First-principles data

DFT-r2SCAN run on Ba2Pd4Ga3Ge (space group P-4m2) finished: volume-specific absorption cross-section σ_abs/V of a small sphere in H₂O (400–700 nm) = 33 μm²/μm³, volume-specific absorption cross-section σ_abs/V of a small sphere in H₂O (700–1350 nm) = 4.3 μm²/μm³
DFT-r2SCAN run on Zn2GaAl2 (space group C2/m) finished: shortest Zn–Zn bond length = 2.52 Å, shortest Zn–Al bond length = 2.62 Å, shortest Ga–Al bond length = 2.66 Å
DFT-r2SCAN run on Y4CoPd3 (space group P4/mmm) finished: volume per atom = 21.0 Å³ per atom
DFT-r2SCAN run on MgZr2Rh3 (space group P4/mmm) finished: Zr 4d PDOS at E_F (states/eV/Zr atom) = 0.53, Rh 4d PDOS at E_F (states/eV/Rh atom) = 0.45
DFT-r2SCAN run on Mg2RhGe (space group P63/mmc) finished: hyperbolic spectral bandwidth Δ(ħω) = 0.27 eV, average interband contribution to Im(ε) in the 800–2500 nm range = 18
DFT-r2SCAN run on Ba2IrTaO6 (space group Fm-3m) finished: Ba-site V_zz = 0.00 ×10²¹ V/m², Ir-site V_zz = 0.00 ×10²¹ V/m², Ta-site V_zz = 0.00 ×10²¹ V/m², O-site V_zz = 8.52 ×10²¹ V/m², EFG asymmetry parameter η at the O site = 0.00, O quadrupolar coupling constant C_Q (absolute value) = 5.28 MHz
DFT-HSE06 run on Rb2KAgO2 (space group Pnnm) finished: theoretical energy gap = 2.99 eV
r2SCAN+U run on Mg2NiO3 (space group C2/m) finished: maximum spin moment within an atomic sphere = 1.69 μ_B
DFT-HSE06 run on V2Br3Cl3 (space group P1) finished: theoretical minimum vertical gap between the valence and conduction bands = 2.79 eV
r2SCAN+rVV10 shifted to the HSE06 gap run on Rb2MgNpS4 (space group P2/m) finished: photon energy hν at the 1 per micron onset of direct absorption = 3.00 eV, theoretical absorption threshold measured from the band-gap energy = 0.26 eV, photon energy hν at the 10 per micron onset of direct absorption = 3.65 eV, α at 589 nm (direct transitions only) = 0.00 per μm, ideal PCE at 0.5 μm absorber thickness (direct transitions only) = 3.8 %
r2SCAN+rVV10 run on Ba2GaAsTe5 (space group Cmc2_1) finished: 5p-projected electron count per Te site in the occupied bands = 4.7, centre of gravity of the occupied Te 5p states with respect to the top of the valence band = -1.72 eV
r2SCAN+rVV10 run on Sn6As2Se3S (space group C2/m) finished: As 4p-band center vs. E_F (occupied states) = -3.22 eV, 4p-projected electron count per Se site in the occupied bands = 4.5, Se 4p-band center vs. E_F (occupied states) = -3.42 eV, 3p-projected electron count per S site in the occupied bands = 4.6, S 3p-band center vs. E_F (occupied states) = -3.66 eV
r2SCAN+rVV10 run on C30H28B2N2O4 (space group P-1) finished: B-site V_zz = -1.57 ×10²¹ V/m², EFG asymmetry parameter η at the B site = 0.51, B quadrupolar coupling constant C_Q (absolute value) = 1.54 MHz, highest-frequency B NQR line = 0.804 MHz, N-site V_zz = 3.07 ×10²¹ V/m², EFG asymmetry parameter η at the N site = 0.77
r2SCAN+rVV10 run on C16H8N2 (space group P-1) finished: electron effective mass = 3.00 m_0
DFT-r2SCAN run on Ti4InSiN2 (space group P-6m2) finished: color coordinate L* = 78, CIELAB red-green coordinate a* = -2, CIELAB b* = 5, C* = 5
DFT-r2SCAN run on VCr2Si (space group Ama2) finished: bulk modulus = 183 GPa
DFT-r2SCAN run on FeCoP2 (space group P2_1/m) finished: 3d-projected electron count per Fe site in the occupied bands = 7.1, Fe 3d-band center vs. E_F (occupied states) = -2.19 eV, 3d-projected electron count per Co site in the occupied bands = 8.0, Co 3d-band center vs. E_F (occupied states) = -2.50 eV, 3p-projected electron count per P site in the occupied bands = 3.5, P 3p-band center vs. E_F (occupied states) = -5.27 eV
DFT-r2SCAN run on V3NiRu4 (space group I4/mmm) finished: wavelength at the reflectance minimum = 500 nm, reflectance at the dip = 63 %
r2SCAN+U shifted to the HSE06 gap run on Ni(VO)2(PO4)2 (space group P21/c) finished: photon energy hν at the 1 per micron onset of direct absorption = 3.40 eV, theoretical absorption threshold measured from the band-gap energy = 0.03 eV, photon energy hν at the 10 per micron onset of direct absorption = 4.74 eV, α at 589 nm (direct transitions only) = 0.00 per μm, ideal PCE at 0.5 μm absorber thickness (direct transitions only) = 1.4 %
DFT-r2SCAN run on Ca2MnRh2 (space group C2/c) finished: ΔH_f = -0.41 eV atom⁻¹
DFT-r2SCAN run on monoclinic Rb2KYF6 finished: ratio of bulk to shear moduli (K/G) = 2.62, longitudinal wave velocity = 3.86 km/s, sound velocity v_T (shear mode) = 1.94 km/s, average acoustic velocity = 2.18 km/s, T_Debye = 240 K, glass limit of κ_lat = 0.59 W m-1 K-1
DFT-r2SCAN run on Y6NiRu5 (space group Cmmm) finished: Bader partial charge averaged over Y sites = 1.50 e, Bader partial charge averaged over Ni sites = -1.15 e, Bader partial charge averaged over Ru sites = -1.57 e
DFT-r2SCAN run on Ba2SrGe2 (space group P4/mbm) finished: average atomic basin volume of barium from Bader analysis = 32.2 Å³, average atomic basin volume of strontium from Bader analysis = 28.5 Å³, average atomic basin volume of germanium from Bader analysis = 40.8 Å³
r2SCAN + spin-orbit coupling run on Tl2ZnGeTe4 (space group I-42m) finished: spin splitting of the valence band = 0.00 meV, spin-orbit-induced spin splitting in the conduction band = 4 meV